Q: What does HSE06 on r2SCAN geometries give for a Zn atom (with a share of the trapped electrons; neighbours O at 2.02 and 2.14 Å; H at 1.75 Å; nearest metal Ga at 2.42 Å; 1.16 Å from the defect) at an O vacancy with one H 2.3 Å away (charge -1; as H on metal; the missing O was bonded to 2 Ga and 1 Zn; the metals nearest to the vacant site are Zn at 1.2 Å, Ga at 1.7 Å, Ga at 2.5 Å, Ga at 3.0 Å and Ga at 3.1 Å) in a-Ga-Zn-O (cation ratio Ga:Zn = 2:1) (remark: such values missed their lab check; a learned potential made the glass; metals trap two of the electrons)?
A: The ⁶⁷Zn quadrupolar coupling constant C_Q is 20.3 MHz and the asymmetry parameter of the nuclear quadrupole interaction is 0.89.

Task: estimate the r2SCAN result for an Li atom occupying an Ti site in amorphous Ti₄₇N₃₃O₂₀ (mean over sites) (remark: not checked against measurements; a learned potential made the glass; sites were chosen for an easy hop of the host's atom).
Answer: E_b(solute–V_Ti), neighbouring pair, positive for attraction -0.37 eV, ΔE‡ for the hop into a neighboring Ti vacancy 0.09 eV and Q − Q_self for the vacancy hop, with Ti as the self-diffusing atom (barrier difference less binding) -0.38 eV

Q: What does harmonic transition-state theory on r2SCAN+rVV10//rev-vdW-DF2 give for the reaction Rh(CH2CHCH2)(CO)2* → Rh(CO)2* + CH2CHCH2* on Si-terminated MnP-type RhSi(011) (axes b < a < c) precovered with 7.6 I per nm² (1.58 nm² cell) (remark: the same calculation in rev-vdW-DF2 missed its lab check on clean surfaces' barriers; an adsorbed state may be short-lived; the surface itself rearranges; the layer rearranges into a higher form than its reference, and a lower one may exist; only an estimate, as no saddle converged; may be too fast, as any rise to the separated fragments isn't counted)?
A: The log₁₀ of the forward rate constant k_f (s⁻¹) at 200 °C is -19.4, the log₁₀ of the forward rate constant k_f (s⁻¹) at 300 °C is -14.3 and the log₁₀ of the forward rate constant k_f (s⁻¹) at 400 °C is -10.7.

Task: estimate the r2SCAN molecular dynamics result for one impact of a neutral 25 eV Ar atom on single free-standing layer of hexagonal BN (incident along the normal, on a line that passes 0.08 Å from N at the top and 1.38 Å from B at the top, slab at 0 K, depths below the host's highest atom, negative above it) (remark: one trajectory, not a mean).
Answer: PE gain (t = 1.2 fs) -0.02 eV, PE gain (t = 7.1 fs) 0.26 eV, PE gain (t = 13 fs) 2.55 eV, PE gain (t = 20.6 fs) 10.11 eV, PE gain (t = 42.1 fs) 17.09 eV and PE gain (t = 82.1 fs) 13.71 eV

Task: estimate the HSE06 result for Ni on the Y site in bixbyite yttrium(III) oxide (on the Y site with 6 O neighbours at a mean 2.28 Å, net spin 2 μB at charge -1 and 1 μB at charge -2, in a metastable form at charge -1) (remark: such values missed their lab check).
Answer: ΔE_rel at q = -1, initial geometry q = -2 1.55 eV and ΔE_rel at q = -2, initial geometry q = -1 1.68 eV

Q: What does r2SCAN give for an O atom (bonded to 2 Ga at 1.83 to 1.84 Å) in a-Ga-Zn-O (cation ratio Ga:Zn = 5:1) (defect-free, quenched sample 3) (remark: such values missed their lab check; a learned potential made the glass)?
A: The ¹⁷O quadrupolar coupling constant C_Q is 4.34 MHz and the asymmetry parameter of the nuclear quadrupole interaction is 0.73.

Task: estimate the RPBE on r2SCAN geometries result for an extra Ga atom in amorphous Zr41Si11N48 (relaxed from the largest voids, mean over sites) (remark: not checked against measurements; a learned potential made the glass; the glass settled further at some sites).
Answer: heat of solution relative to bulk Ga 0.74 eV

Task: estimate the r2SCAN+rVV10 result for a single Zr adatom on Ag(100) (remark: this method missed its lab check on metal adatoms).
Answer: energy change on adsorbing an isolated atom on the surface (negative if bound) -3.310 eV

Task: estimate the r2SCAN with half a core hole result for an O atom (neighbours Ga at 1.93 Å (which has 5 O), In at 2.13 Å (5 O), In at 2.14 Å (5 O); 2.8 Å from the defect) at an O vacancy (charge 0; the missing O was bonded to 2 In and 1 Ga; nearest metals Ga at 1.7 Å, In at 1.9 Å, In at 2.4 Å, In at 3.0 Å and Ga at 3.1 Å) in a-In-Ga-O (cation ratio In:Ga = 2:1) (remark: such values missed their lab check; a learned potential made the glass).
Answer: O K-edge absorption onset shift relative to the same atom without the defect -0.40 eV and shift in the center of gravity of the O K-edge absorption relative to the same atom without the defect -0.02 eV

Task: estimate the r2SCAN result for an O atom (bonded to 1 In and 3 Ga; 3.06 Å from the defect) at an O vacancy holding one H (charge +1; as H on metal; the missing O was bonded to 2 In and 1 Ga; nearest metals Ga at 1.7 Å, In at 2.1 Å, In at 2.3 Å, Ga at 3.4 Å and Ga at 3.5 Å) in a-In-Ga-O (cation ratio In:Ga = 1:2) (remark: not checked against measurements; a learned potential made the glass; without the cell's charged background, about 0.2 eV higher per unit of positive charge; with the core hole its sign may differ).
Answer: initial-state ΔBE(O 1s) vs. the O mean in the defect-free film 0.47 eV and O 1s binding energy shift in the initial-state approximation, relative to the same atom without the defect 0.21 eV

Task: estimate the r2SCAN+rVV10 result for a free-standing (001) film of 6 cation layers cut from monoclinic (P21/c) HfO2 (2×1 cell, bare, doped with 2 Sc for Hf and 1 O vacancy per 53 Å² cell, dopants in the outermost cation layer) (remark: not checked against measurements).
Answer: mean effective coordination number (ECoN) of Sc 4.1, average bond length d_avg at the Sc site 1.999 Å, mean Sc Bader charge 2.04 e, shortest interatomic distance d(Sc–Sc) 3.79 Å, separation of the closest Sc–V_O pair 2.39 Å and mean bond-vector change far from the dopant atoms 0.01 Å

Task: estimate the LDA on PBEsol geometries result for randomly distributed substitutional Br on Ir sites in iridium (space group Fm3̄m) (5.8 per 100 lattice sites).
Answer: DOS at E_F 0.93 states/(eV atom)